Simulation summary

Task: estimate the PET-OMat-S (machine-learned potential) result for rhombohedral strontium lanthanum titanium oxide SrLa<sub>2</sub>TiO<sub>6</sub> (R32).
Answer: V/N 17.7 Å^3/atom

Q: What does GGA-PBEsol give for tetragonal iron cobalt magnesium carbide Fe<sub>3</sub>Co<sub>3</sub>Mg<sub>2</sub>C<sub>2</sub> (P4mm) (+0.5% [110] uniaxial strain)?
A: The V/N is 10.6 Å^3/atom.

Q: What does SevenNet-0 (machine-learned potential) give for cubic MoPbO<sub>3</sub>?
A: The V/N is 13.8 Å^3/atom.

Q: What does GGA-PBE give for tetragonal hafnium zirconium selenide HfZr<sub>2</sub>Se<sub>6</sub> (I4/mmm)?
A: The V/N is 23.8 Å^3/atom.